Computed values

| crystal | space group | case | method | result |
|---|---|---|---|---|
| MoPd4Ag | Pmmm | +2.4% biaxial strain in the (010) plane | DFT (r2SCAN) | longest distance from Mo to its first shell of neighbours 2.831 Å; strain normal to the (010) plane -2.857 % |
| W₅Mo₅Nb₂ | P2/c | +1% biaxial strain in the (001) plane | DFT (r2SCAN) | longest distance from Mo to its first shell of neighbours 2.783 Å; strain normal to the (001) plane -0.684 % |
| molybdenum diphosphide (MoP₂) | Cmc2₁ | at 3 GPa | DFT (r2SCAN) | longest distance from Mo to its first shell of neighbours 2.492 Å; change in volume -1.596 % |
| AlMo5 | Cmmm | -1.5% biaxial strain in the (010) plane | DFT (r2SCAN) | longest distance from Mo to its first shell of neighbours 3.312 Å; strain normal to the (010) plane 1.637 % |